InGaZnO4 (P2/m), Mn on Ga's site, Ga and Zn ordered in rows, charge +1, spin 3/2, about Cs symmetry, nucleus: Ga with 5 O at 1.86 to 2.17 Å, 3.36 Å from the atom with the most spin, mean of 2 alike by PBEsol on HSE06 geometries → quadrupole coupling eQVzz/h of ⁶⁹Ga 9.51 MHz, net spin on the atom (in its Voronoi cell) 0.010 electrons
Si(111), H-capped at every top Si atom, with I in place of 2.6 H per nm², 1.15 nm² cell by RPBE//r²SCAN+rVV10 (remark: r2SCAN+rVV10 missed its lab check on level shifts) → shift of the vacuum level from the unmodified surface (against the potential deep in the slab) 0.35 eV
V_O near the a-Al₂O₃/a-InGa₃Zn₂O₈ interface, 0.4 Å into the amorphous Al2O3 from interface 2, at a site bonded to 2 Al + 1 Ga + 1 In by HSE06 (remark: one site in one model) → net spin moment (charge state 0) 0.00 μB, shortest distance across the vacancy, Al-Ga (charge state 0) 2.70 Å
gallium-doped wurtzite Al₀.₇₅Sc₀.₂₅N (8.33% of cation sites), (0001) film at +1% biaxial strain, one quasi-random Al32Sc12Ga4N48 cell by LDA (remark: not checked against measurements) → longitudinal sound speed along c at open circuit 8.67 km/s
I⁻ formation from gaseous MoO₂I by electron-induced ion-pair dissociation, leaving MoO₂⁺ by B2GP-PLYP-D3(BJ)//ωB97X-D3(BJ) (remark: not checked against measurements; spin-contaminated) → thermochemical threshold energy at 0 K 9.08 eV
SiO₂(0001) (α-quartz, initially bare, Si-O-Si terminated) after O → 2 Cl substitution at 0.7 sites/nm², reaction O(surface) + 2 HCl(g) → 2 Cl(surface) + H2O(g), 1.44 nm² cell by r²SCAN+rVV10 (remark: not checked against measurements) → mean reaction energy (from zero up to this coverage) 0.29 eV
Sn in place of one Si atom 0.6 Å below the Ni-terminated δ-Ni2Si(100) surface, axes b < a < c, Sn relaxes off the site by BEEF-vdW on rescaled rev-vdW-DF2 geometries (remark: the same calculation in rev-vdW-DF2 missed its lab check on pure metals) → segregation energy (from the like site 3.5 Å deep, negative if this site is favored) -1.36 eV
fluorinated α-Al₂O₃ (0001) surface with an F coverage of 15.3 nm⁻², reaction AlBr2* + F* + SiBr4(g) → AlBr3* + SiFBr3(g) at a top Al atom (originally bonded to 3 O and 3 F), 1.37 nm² cell by r²SCAN+rVV10 (remark: not checked against measurements; a state may be metastable) → reaction energy of the ligand's uptake 0.72 eV
the reaction Ti(CH3)(Cp)* → Ti(Cp)* + CH3* on Al-terminated Al3Ti(110) by harmonic transition-state theory on optB88-vdW//rev-vdW-DF2 (remark: the same calculation in rev-vdW-DF2 missed its lab check on barriers) → log10 of the forward rate constant in s⁻¹ (200 °C) 9.8, log10 of the forward rate constant in s⁻¹ (300 °C) 10.3, log10 of the forward rate constant in s⁻¹ (400 °C) 10.7, log10 of the backward rate constant in s⁻¹ (300 °C, per site at unit coverages) 7.5
a-In-Zn-O (cation ratio In:Zn = 5:1), O atom (bonded to 3 In and 1 Zn; 2.82 Å from the defect) at an O vacancy holding one H (charge +1; as H on metal; the missing O was bonded to 4 In; nearest metals In at 2.2 Å, In at 2.3 Å, In at 2.5 Å, In at 2.7 Å and Zn at 2.9 Å) by r2SCAN (remark: such values missed their lab check; a learned potential made the glass; the sign means little, as η is near 1) → quadrupole coupling C_Q of ¹⁷O -1.93 MHz, field-gradient asymmetry η 0.90
clean (010)-oriented NiSi surface (Pnma convention, b shorter than a and c), surface Si atom (bonded to 4 Ni and Si, and to O of the adsorbate; 0.1 Å above the adsorbate-free surface's top heavy atom; one of 2 alike) beside reacted acetic acid (split into C2H3O (on Ni and Si) and OH (on Si)), coverage 0.89 per nm² by PBEsol ΔSCF on r²SCAN+rVV10 geometries (remark: its lab check passed, but had no case like this; the thin slab distorts; the surface is metastable, as it has a lower form; other products may be lower) → core-level Si 2p3/2 binding energy (from the Fermi level, calibrated to one measured line) 99.89 eV, core-level Si 2p3/2 binding-energy shift (relative to the substrate's own line) 0.12 eV
elementary step *IrF₆ + *H → *IrF₅ + *HF on the Si-terminated (011) surface of IrSi (b < a < c setting) by r²SCAN+rVV10//rev-vdW-DF2 (remark: this method puts whole depositions too far uphill) → reaction energy (each species adsorbed separately) -0.94 eV
Fe on S's site in free-standing monolayer 2H-WS2 by HSE06 (remark: such sites, shapes and spins missed their lab check) → distance from the Fe atom to its nearest neighbour, W (charge -1) 2.61 Å, Bader charge of the Fe atom (charge -1) 0.47 e
Ge(HO₂)₂(OH)₄²⁻ (aq), octahedral, singlet, ligand bound by 2 O, protonated at O ×2; ligand, in any protonation state: peroxide by ωB97M-V/SMD//B3LYP-D4 with no outer waters → intrinsic atomic orbital charge on Ge 1.63 e, mean intrinsic atomic orbital charge per HO2 ligand -0.71 e, mean intrinsic atomic orbital charge per hydroxide ligand -0.55 e, intrinsic atomic orbital charge on the most positive H 0.382 e
substrate-free Hf₀.₅Zr₀.₅O₂ film 7 cation layers thick, cut parallel to the (011) plane of the monoclinic P21/c crystal, Hf and Zr in alternate planes, bare by HSE06 on r²SCAN+rVV10 geometries (remark: this method missed its lab check; the k-mesh can miss a band edge) → ionisation energy (from the bulk band edge, face with the higher vacuum level) 7.40 eV, ionisation energy (from the bulk band edge, face with the lower vacuum level) 6.97 eV
gas-phase electron-impact dissociative ionization e + ReCl₃ → ReCl₂⁺ + Cl + 2e by r²SCAN-D4//ωB97X-D3(BJ) (remark: not checked against measurements) → thermochemical threshold energy at 0 K 12.17 eV
Al(111) with 3.6 F/nm² on the terrace, etch step *AlF + *F → AlF2(g) (the Al is an adatom, and takes F from the terrace), 1.10 nm² cell by transition-state theory on rev-vdW-DF2//r²SCAN+rVV10 (remark: not checked against measurements; a lower path may exist; the products lie above the transition state; the saddle may be that of another motion) → log10 of the rate constant of crossing the barrier in s⁻¹ (25 °C) 11.1, log10 of the rate constant of crossing the barrier in s⁻¹ (250 °C) 11.9
wurtzite CdS, carbon on the sulfur site (C_S) by HSE06 (remark: a further charge may be stable) → highest stable charge 3 e
PI₂ + I⁻ channel of DEA to gaseous PI₃ by CCSD(T)//ωB97X-D3(BJ) (remark: not checked against measurements) → thermochemical threshold energy at 0 K -1.16 eV
R3m InGaZnO₄ with Zr substituted for 6.25% of the In atoms (7.7×10²⁰ cm⁻³), crystal with Ga and Zn in separate layers, periodic array of neutral dopants, at the undoped r2SCAN lattice, no spin-orbit coupling by r2SCAN (remark: not checked against measurements) → Fermi level above the conduction band edge (undoped host with as many electrons in rigid bands) 1.000 eV, density of states at the Fermi level (undoped host with as many electrons in rigid bands) 1.5e+21 per eV per cm³
rhombohedral LiNbO₃ (#161), sodium on the niobium site (Na_Nb) by DD-RSH-CAM (remark: this charge state isn't settled) → distance from the Na atom to its nearest neighbour, O (charge 0) 2.09 Å, displacement of the Na atom from the lattice site (charge 0) 0.48 Å, distance from the Na atom to its nearest neighbour, O (charge -4) 2.18 Å, displacement of the Na atom from the lattice site (charge -4) 0.05 Å
gas-phase reaction B(OtBu)3 + H2O → B(OH)(OtBu)2 + tBuOH by ωB97M(2)//PBE0-D3(BJ) (remark: not checked against measurements) → reaction enthalpy at 298 K 0.8 kJ/mol
C₂H₂(ads) → 2 CH(ads) on Rh(111) with 11.9 preadsorbed O atoms per nm², 1.01 nm² cell by rev-vdW-DF2 (remark: this method missed its lab check on clean surfaces' barriers; the layer rearranges into a higher form than its reference, and a lower one may exist) → activation barrier from the adsorbed reactant 1.49 eV, reverse activation barrier from the separately adsorbed products 1.40 eV
dissociation of adsorbed CHCHCHCCCHO into adsorbed CHCHCHCCCO and H on Ru(101̄1) by rev-vdW-DF2 (remark: this method missed its lab check) → activation barrier from the adsorbed reactant 1.03 eV
V_O near the a-HfO₂/a-Al₂O₃ interface, 1.9 Å into the amorphous Al2O3 from interface 2, at a site bonded to 3 Al + 1 Hf by HSE06 (remark: one site in one model) → net spin moment (charge state +2) 0.00 μB, shortest distance across the vacancy, Al-Hf (charge state +2) 3.15 Å
polar orthorhombic (Pca21) HfO2 with Lu on 6.25% of the cation sites and Nb on 6.25% of the cation sites, stress-free, one quasi-random Hf28Lu2Nb2O64 cell, uniform polarization reversal with the polar and spacer layers swapping roles by r²SCAN+rVV10 (remark: not checked against measurements; another path to the same state is lower) → switching barrier 84.3 meV per formula unit
wurtzite AlN with Y on 41.7% of the cation sites, stress-free, one quasi-random Al28Y20N48 cell by HSE06 (remark: the same calculation in r2SCAN+rVV10 missed its lab check) → optical permittivity perpendicular to c 5.06, optical permittivity along c 5.15
Si-terminated CoSi₂(111) with one Co atom 3.8 Å below the surface replaced by Mo by rev-vdW-DF2 (remark: a whole plane shifted sideways, so it may depend on the slab's size) → height of Mo above the clean surface's top atoms -3.29 Å, displacement of Mo from the lattice site 0.49 Å, distance from Mo to the nearest Si 2.42 Å, Bader charge of Mo -0.04 e, largest displacement of a host atom 0.74 Å
a-In-Ga-O (cation ratio In:Ga = 1:1), Ga atom (bonded to 4 O; 2.78 Å from the defect) at interstitial H (charge -1; as a hydroxyl; nearest metals Ga at 2.4 Å, Ga at 2.5 Å, Ga at 2.5 Å, Ga at 2.8 Å and In at 2.9 Å) by r2SCAN (remark: not checked against measurements; a learned potential made the glass; it may ionize in a larger cell; metals trap two of the electrons, and in HSE06 such forms are almost never as stable as charge +1; includes a lasting rearrangement of the glass; without the cell's charged background, about 0.2 eV higher per unit of positive charge; with the core hole its sign may differ) → initial-state Ga 1s binding-energy shift (relative to its element's mean in the defect-free film) -0.12 eV, initial-state Ga 1s binding-energy shift (relative to the same atom without the defect) 0.06 eV
Co on Se's site in free-standing monolayer 2H-MoSe2 by rev-vdW-DF2 → most stable charge with Fermi level in mid gap 0.00 e
the reaction CH2NH2* → CHNH2* + H* on Si-terminated NbSi2(10-12) by r²SCAN+rVV10//rev-vdW-DF2 (remark: the same calculation in rev-vdW-DF2 missed its lab check; the surface itself rearranges) → activation barrier from the adsorbed reactant 1.19 eV
gaseous MoOCl⁻, triplet, anion of: chlorooxomolybdenum by ωB97X-D3(BJ) (remark: a ground state's spin is unsure) → Hirshfeld charge on the Mo atom -0.11 e, Hirshfeld charge on the O atom -0.47 e, Hirshfeld charge on the Cl atom -0.41 e, Hirshfeld spin population on the Mo atom 2.00, Hirshfeld spin population on the O atom -0.05, Hirshfeld spin population on the Cl atom 0.04